formula & symmetry & theory & cell volume per atom [Å^3/atom] \\
\hline
Hf3C2 & P63/mmc & MACE-MPA-0 (machine-learned potential) & 15.2 \\
trigonal ordered Hg0.5Mg0.5S0.75Se0.25 & P3m1 & PET-OMAD-S (machine-learned potential) & 24.8 \\